{"formula": "underdense amorphous InGaZnO₄ of density 5.24 g/cm³", "case": "Zn atom (bonded to 4 O; 2.65 Å from the defect) at interstitial H (charge -1; as a hydroxyl; nearest metals Ga at 2.4 Å, Zn at 2.5 Å, Ga at 2.6 Å, Zn at 2.6 Å and Zn at 3.0 Å)", "xc": "LAK on r2SCAN geometries", "remark": "such values missed their lab check; a learned potential made the glass; metals trap two of the electrons, and in HSE06 such forms are almost never as stable as charge +1; includes a lasting rearrangement of the glass", "C_Q(⁶⁷Zn) [MHz]": -24.0}